{"formula": "Na3InCl6", "sg": "P2_1/c, No. 14", "xc": "r2SCAN+rVV10", "heat of formation [eV per atom]": -1.9}
{"formula": "ordered K2Mg0.5Cd0.5O2", "sg": "I222, No. 23", "xc": "DD-r2SCANH with spin-orbit coupling", "calculated energy gap [eV]": 5.0}
{"formula": "Au/Ir(111) at +2% strain", "xc": "Our DFT code (PBE)", "d-band centre (εd) [eV]": -3.66, "lowest swap energy with the first subsurface layer [eV]": 1.49, "vertical distance of OH above the scaling line [eV]": 0.14, "overpotential for the oxygen reduction reaction [V]": 0.802}
{"formula": "SnO grown in a hydrogen ambient (10^0 bar, 475 °C, anion share 1) with N at a doping level of 10^17.65 cm⁻³", "xc": "VASP (PBEsol with hybrid band edges)", "remark": "hydrogen from H2 or its compound with the anion, whichever gives it the lower chemical potential", "log10 of the free hole concentration p in cm⁻³": 17.63, "thermal ionisation energy of the acceptor [eV]": 0.0606, "decimal logarithm of the compensation charge density in cm⁻³": 12.07}
{"formula": "CdSb2O4", "sg": "P2_1/m, No. 11", "xc": "r2SCAN+D4", "volume [Å3/atom]": 16}
{"formula": "Cu in Rh at 770 °C", "xc": "PBEsol energies in the five-frequency model", "Ea for solute diffusion [eV]": 3.95}
{"formula": "PtIn3", "sg": "P4_2/mnm, No. 136", "xc": "GGA-PBE", "magnetization M [μ_B/atom]": 0.0}
{"formula": "double perovskite strontium aluminum tantalate", "sg": "Fm-3m, No. 225", "xc": "HSE", "calculated energy gap [eV]": 5.2}
{"formula": "Hf2TcPd(111) surface", "sg": "Fm-3m, No. 225", "xc": "r2SCAN+rVV10", "specific surface energy [J m⁻²]": 2.5}
{"formula": "PtIn", "sg": "Immm", "xc": "r²SCAN", "volume [Å3/atom]": 21}
{"formula": "W2MoC3(11-20) surface", "sg": "P-62m, No. 189", "xc": "RPBE", "DFT-RPBE N2 dissociation barrier starting from the gas-phase molecule [eV]": 0.13, "ΔE‡(N2* dissociation, RPBE) [eV]": 0.92, "RPBE transition-state energy for N2 dissociation [eV]": 0.03, "adsorption energy of intact N2 (RPBE) [eV]": -0.89, "RPBE energy of N2 fragments coadsorbed on neighboring sites [eV]": -1.64}
{"formula": "sodium molybdate", "sg": "C2/m, No. 12", "xc": "r²SCAN", "density [g cm⁻³]": 3.41, "crystal binding energy relative to isolated atoms [eV per atom]": 4.92, "lab value": "Na2MoO4 (cubic, H1_1 type, Fd-3m): density 3.6 g/cm³"}
{"formula": "wurtzite magnesium telluride", "sg": "P6_3mc, No. 186", "xc": "HSE", "calculated direct band gap [eV]": 3.31, "calculated band gap in the presence of spin-orbit coupling [eV]": 3.03, "lab value": "band gap 3.49 eV (β, wurtzite, direct)"}
{"formula": "Lu2MgSe4", "sg": "R-3m, No. 166", "xc": "r²SCAN", "volume [Å3/atom]": 26}
{"formula": "Ge: germanium with 2 O added and 1 Ge removed, in charge state −2, structure bb4e51", "xc": "Our DFT code (PBEsol)", "energy difference ΔE with respect to the starting configuration [eV]": -0.26}
{"formula": "crystal of BAs grown at anion share 1 and a temperature of 900 °C, with beryllium doping of 10^17 per cm³", "xc": "HSE (25% exact exchange, 33% in cubic BN) defect energies in mass action", "log10 of the free hole concentration p in cm⁻³": 16.95, "supersaturation Δμ [eV]": -0.826}